Calculated properties

PBEsol gives RuOs₃Te₄Se₄ (#12) a volume of 21 Å³/atom.
r2SCAN+rVV10 predicts that TaNi₂Te₃ (#11) has a volume of 23 Å³/atom.
PET-OMat-S (machine-learned potential) gives Ti₃WIr₂ (#123) a volume of 15 Å³/atom.
PBEsol gives Cu₂SiSe₃ (#8) a volume of 20 Å³/atom.
r2SCAN predicts that Cu₂In₂Se₃S (#5) has a volume of 24 Å³/atom.
PET-MAD-S 1.6 (machine-learned potential) predicts that La₃Bi₇ (#65) has a volume of 32 Å³/atom.
r2SCAN gives In5P2As3 (I-4m2) a volume of 27 Å³/atom.
r2SCAN gives CuHg2AlS4 (I-4) a volume of 22 Å³/atom.